crystal  case  functional  Bader charge of the Pd atom in charge state +1 [e]  Bader charge of the Pd atom in charge state 0 [e]  Bader charge of the Pd atom in charge state -1 [e]  Bader charge of the Pd atom in charge state -2 [e]  Bader charge of the Pd atom in charge state -3 [e]
cubic dysprosium sesquioxide  palladium incorporated on the dysprosium sublattice, site 8a, first coordination shell 6 × O, average site–O distance 2.28 Å  r2SCAN  1.44  1.21  0.99  0.53  -0.07